## pristine Co(0001), C atom (bonded to 2 H and 2 C; one of 2 alike) of intact adsorbed butanal, 1.19 nm⁻² coverage
r2SCAN ΔSCF on r2SCAN+rVV10 geometries results
remark: its lab check passed, but had no case like this; the hole is probably overscreened in this small cell; a charge-transfer final state, so the main line may lie higher
C 1s binding energy (referenced to the Fermi level, calibrated to one measured line): 284.89 eV

## Si(110) with a full monolayer of H, one bound to each top Si atom, C atom (in C5H3F6O2; bonded to H, O and 2 C) of reacted hexafluoroacetylacetone (enol) (turned into C5H3F6O2 (with H from the slab, on Si)), 0.80 nm⁻² coverage
PBEsol ΔSCF on r2SCAN+rVV10 geometries results
remark: its lab check passed, but had no case like this; other products may be lower
C 1s core ionization energy (relative to the vacuum level of the surface with no adsorbate, calibrated using one experimental peak): 291.95 eV

## non-crystalline Ta2O5 carrying 4.7 OH per nm² of surface, C atom (in C5H16NSi, which has no bond to the surface; bonded to 3 H and N; C-N 1.49 Å) of reacted SiMe3(NMe2) (turned into C5H16NSi (with H from the slab, with no bond to the surface)), 0.79 nm⁻² coverage
HSE06 ΔSCF on r2SCAN+rVV10 geometries results
remark: its lab check passed, but had no case like this; one small patch, and a learned potential made the glass; the surface is metastable, as it has a lower form; other products may be lower
C 1s core ionization energy (relative to the vacuum level of the surface with no adsorbate, calibrated using one experimental peak): 291.09 eV

## TiN(111), with a full layer of O in the places of the next N, and H on one O in three, C atom (in C12H35HfN4; bonded to 2 H, N and C; one of 4 alike) of reacted Hf(NEtMe)4 (turned into C12H35HfN4 (with H3 from the slab, on O)), coverage 0.62 per nm²
r2SCAN ΔSCF on r2SCAN+rVV10 geometries results
remark: its lab check passed, but had no case like this; an idealized termination; other products may be lower; the hole is probably overscreened in this small cell
C 1s binding energy (referenced to the Fermi level, calibrated to one measured line): 287.33 eV

## (101) face of alpha-cristobalite SiO2 carrying 4.9 hydroxyls per square nanometre as single silanols, C atom (in C10H16, which has no bond to the surface; bonded to H and 3 C) of reacted Sr(C5Me5)2 (split into C10H15Sr (on O) and C10H16 (with H from the slab, with no bond to the surface)), 0.61 nm⁻² coverage
HSE06 ΔSCF on r2SCAN+rVV10 geometries results
remark: its lab check passed, but had no case like this; other products may be lower
C 1s core ionization energy (relative to the vacuum level of the surface with no adsorbate, calibrated using one experimental peak): 290.10 eV

## bare Al(111), C atom (in CO; bonded to O, and to Al of the surface) of the adsorbed product of the step CoCp(CO)2 → Co(C5H5)(CO)* + CO*, coverage 0.91 per nm²
PBEsol ΔSCF on r2SCAN+rVV10 geometries results
remark: its lab check passed, but had no case like this; the product may have lower forms
C 1s binding energy (referenced to the Fermi level, calibrated to one measured line): 285.75 eV

## pristine Ir(111), C atom (bonded to H and 2 C, and to Ir of the surface; C-C 1.45 to 1.50 Å, C-surface Ir 2.18 Å) of intact adsorbed Ir(acac)3, 0.63 nm⁻² coverage
RPBE ΔSCF on r2SCAN+rVV10 geometries results
remark: its lab check passed, but had no case like this
C 1s binding energy (referenced to the Fermi level, calibrated to one measured line): 283.82 eV

## pristine Mo(110), C atom (bonded to H and 2 C, and to 2 Mo of the surface) of intact adsorbed Mo(C6H6)2, 0.89 nm⁻² coverage
RPBE ΔSCF on r2SCAN+rVV10 geometries results
remark: its lab check passed, but had no case like this; partly dissociated, with a bond stretched by over 18%
C 1s binding energy (referenced to the Fermi level, calibrated to one measured line): 284.55 eV

## a-Si2N2O carrying 1.7 NH2, 3.4 OH and 3.4 NH groups per square nanometre, C atom (in CF2; bonded to 2 F, and to N and Si of the surface) of reacted CF2 (inserted into a surface Si-N bond), 0.85 nm⁻² coverage
PBEsol ΔSCF on r2SCAN+rVV10 geometries results
remark: its lab check passed, but had no case like this; one small patch, and a learned potential made the glass; the surface is metastable, as it has a lower form; other products may be lower
C 1s core ionization energy (relative to the vacuum level of the surface with no adsorbate, calibrated using one experimental peak): 293.85 eV

## pristine Ta(110), C atom (bonded to O and 2 C, and to Ta of the surface) of intact adsorbed acetylacetone (enol), 0.81 nm⁻² coverage
RPBE ΔSCF on r2SCAN+rVV10 geometries results
remark: its lab check passed, but had no case like this
C 1s binding energy (referenced to the Fermi level, calibrated to one measured line): 285.53 eV

## clean (010) surface of β-Ga2O3, C atom (in C4H12N2Si; bonded to 3 H and N; C-N 1.49 Å; one of 3 alike) of reacted SiH(NMe2)3 (split into C4H12N2Si (on Ga and O), H (on Ga) and C2H6N (on Ga)), 0.73 nm⁻² coverage
r2SCAN ΔSCF on r2SCAN+rVV10 geometries results
remark: its lab check passed, but had no case like this; the surface is metastable, as it has a lower form; other products may be lower
C 1s core ionization energy (relative to the vacuum level of the surface with no adsorbate, calibrated using one experimental peak): 291.42 eV

## hydroxylated monoclinic HfO2(-111) slab carrying 2.3 terminal OH groups, 2.3 bridging OH groups and 2.3 H2O molecules per square nanometer of surface, C atom (bonded to 2 H, N and C; one of 4 alike) of intact adsorbed Hf(NEtMe)4, 0.76 nm⁻² coverage
PBEsol ΔSCF on r2SCAN+rVV10 geometries results
remark: its lab check passed, but had no case like this; at best metastable, as a reacted form is lower; a bond of the surface opens
C 1s core ionization energy (relative to the vacuum level of the surface with no adsorbate, calibrated using one experimental peak): 289.98 eV